Simulation summary

monoclinic YPd2Au8 [C2/m] | r2SCAN+rVV10+SOC | computed energy gap: 0.00 eV
Hf2TiSiC4 [P3m1], (11-20) surface, 5.1 Å film | optB88-vdW (remark: doubtful: it includes the strain energy of another functional's geometry) | E_surf: 2.07 J m-2
triclinic Li2AgMnCl6 [P1], neutral Cl_i, calculated in a cell of 30 atoms | HISS | computed widest DOS gap near the Fermi level EF: 2.074 eV | computed E_LUMO − E_HOMO: 1.042 eV | total spin magnetic moment of the cell: 11 Bohr magnetons | maximum site-projected spin moment: 3.913 Bohr magnetons
cubic TaNiGa [F-43m] | HSE06 | computed widest DOS gap near the Fermi level EF: 0.482 eV | computed E_LUMO − E_HOMO: 0.482 eV
orthorhombic ZrTiW2Si8 [C222], neutral V_Si (next to 5 Si, 2 Ti, 2 W and 1 Zr), 24-atom cell, chemical potentials of the pure elements | PBEsol | E_form: 1.73 eV
CaRuAsF [P4/nmm] | HSE06 | average DOS within approximately ±0.2 eV of the Fermi level: 0.133 states/eV per atom
CuInTe2 [Pmn21], Cd substituting for Cu, 1 in 8 | PET-OMat-S (machine-learned potential) | substitutional energy: -0.38 eV
TiMo3 [Cmmm] | HSEsol | average DOS within approximately ±0.2 eV of the Fermi level: 0.653 states/eV per atom | mean carrier speed at the Fermi energy: 5.587 10⁵ m/s
Hf3S3Se2Te [P3m1], P substituting for Te, 1 in 4 | TM (remark: doubtful: it includes the strain energy of another functional's geometry) | substitutional energy: 0.86 eV
trigonal EuAl2Ge2 [P-3m1], neutral Al_Ge, calculated in a cell of 30 atoms | HSE06 | average DOS within approximately ±0.4 eV of the Fermi level: 0.189 states/eV per atom | spin polarisation near the Fermi level: 33.13 % | total spin magnetic moment of the cell: 41.45 Bohr magnetons | maximum site-projected spin moment: 6.904 Bohr magnetons
LuSeO3F [P21/m], (010) surface, 6.9 Å film | r2SCAN | electron affinity χ: 2.22 eV
triclinic Cd3HgS4 [P1], P_S (site 8 of 8), sublattice concentration 1/16 | PBEsol | computed widest DOS gap near the Fermi level EF: 0.525 eV | computed E_LUMO − E_HOMO: 0.000 eV
rhombohedral MoInF6 [R-3], Nb_Mo, sublattice concentration 1/4 | vdW-DF-C09 | total spin magnetic moment of the cell: 11 Bohr magnetons | maximum site-projected spin moment: 2.403 Bohr magnetons
orthorhombic VGa2O4 [Imma], neutral Vac_Ga (4-fold site), calculated in a cell of 28 atoms | r2SCAN | average DOS within approximately ±0.4 eV of the Fermi level: 0.216 states/eV per atom | total spin magnetic moment of the cell: 0.093 Bohr magnetons | maximum site-projected spin moment: 1.737 Bohr magnetons | spin polarisation near the Fermi level: 8.50 %
rhombohedral Nb2W3Mo2 [R-3m], neutral Mo_Nb, 28-atom cell, chemical potentials of the pure elements | PBEsol | E_form: 0.24 eV
monoclinic ScBiO4 [P2/c], (001) face, film thickness 5.3 Å | HSE06 | E_surf: 1.18 J m-2
tetragonal AgCuAl2S4 [I-42m] | PET-MAD-S 1.6+D3(BJ) (machine-learned potential) | polycrystalline shear modulus in the Voigt-Reuss-Hill approximation: 25.76 GPa | Young's modulus E in the Hill approximation: 69.68 GPa | elastic stiffness c11: 98.41 GPa | elastic stiffness c12: 70.16 GPa | elastic stiffness c13: 66.90 GPa | elastic stiffness c33: 104.5 GPa
cubic YPdZn4 [F-43m] | LDA | average DOS within approximately ±0.4 eV of the Fermi level: 0.549 states/eV per atom
trigonal Ba3Sc2ZrO9 [P-3m1] | r2SCAN | average DOS within approximately ±0.4 eV of the Fermi level: 0.806 states/eV per atom
Sc2S3 [Fddd], Bi substituting for S (site 1 of 2), 1 in 24 | PBEsol (remark: doubtful) | total spin magnetic moment of the cell: 0.459 Bohr magnetons | maximum site-projected spin moment: 0.127 Bohr magnetons
rhombohedral Rb3Ag3As2 [R-3m] | LDA | formation energy from the elements: -0.34 eV per atom
orthorhombic Sr6IrRh [Amm2], neutral V_Sr (site 1 of 4), 24-atom cell, chemical potentials of the pure elements | r2SCAN | E_form: 1.86 eV
HfCo2Ga [P4/mmm] | r2SCAN (remark: doubtful: the average over energy may be far from the value at the Fermi level itself, and can even change the other way) | average DOS within approximately ±0.4 eV of the Fermi level: 0.647 states/eV per atom
cubic YGa3 [Pm-3m] | PBEsol (remark: doubtful) | average DOS within approximately ±0.4 eV of the Fermi level: 0.348 states/eV per atom
Cu3Au-type CrPt3, Sb_Cr, sublattice concentration 1/8 | PBEsol (remark: doubtful) | total spin magnetic moment of the cell: 19.56 Bohr magnetons
MgRh2Ni [I-4m2], neutral N interstitial, 32-atom cell | r2SCAN+rVV10 (remark: doubtful: the average over energy may be far from the value at the Fermi level itself, and can even change the other way) | average DOS within approximately ±0.4 eV of the Fermi level: 0.996 states/eV per atom
orthorhombic InAl2GaAs2P2 [Pmm2] | GFN1-xTB (tight binding) | V/N: 22.8 Å3/atom
B3P2As [P3m1], (11-20) surface, 9.8 Å film | HSE06 (remark: doubtful: it includes the strain energy of another functional's geometry) | E_surf: 1.90 J m-2
monoclinic InAlTe3 [Cc], (010) face, film thickness 19.3 Å | PBEsol | electron affinity χ: 4.21 eV
monoclinic In2Ga2AlN5 [C2], (100) face, film thickness 14.8 Å | r2SCAN | E_vac − E_VBM: 5.39 eV
tetragonal V8SeS3 [I4mm] | rev-vdW-DF2 | average DOS within approximately ±0.4 eV of the Fermi level: 0.774 states/eV per atom | energy relative to the composition-weighted average of V2Se and V2S in their P4/nmm forms: 0.258 meV/atom
monoclinic Hf2Ta2Se7Te [Pm], neutral V_Ta (site 2 of 2), calculated in a cell of 24 atoms | rVV10 | average DOS within approximately ±0.4 eV of the Fermi level: 0.357 states/eV per atom